With PBEsol (partly with r²SCAN force constants) + T-matrix and Boltzmann transport, we obtain for a Pb-on-C substitution in zincblende SiC (N_defect = 1E+20 cm-3, zero defect charge) (remark: the same calculation in r2SCAN missed its lab check) a kL (T = 300 K, boundary scattering length 20 nm) of 27.9 W/(m K), a kL (T = 300 K, boundary scattering length 100 nm) of 58.9 W/(m K) and a kL (T = 300 K, boundary scattering length 1000 nm) of 90.4 W/(m K).